Computed values

## a-InGaZnO4 model prepared by cooling at 3 K/ps, O atom (bonded to 1 In, 1 Ga and 2 Zn; to 1 In and 3 Zn without the defect; 2.91 Å from the defect) at an O vacancy holding one H (charge -1; as H on metal; the missing O was bonded to 2 In, 1 Ga and 1 Zn; nearest metals In at 1.3 Å, In at 2.1 Å, Ga at 2.3 Å, Zn at 2.7 Å and Ga at 3.4 Å)
LAK on r2SCAN geometries results
remark: such values missed their lab check; a learned potential made the glass; metals trap two of the electrons, and in HSE06 such forms are almost never as stable as charge +1
oxygen-17 quadrupolar coupling C_Q: 2.40 MHz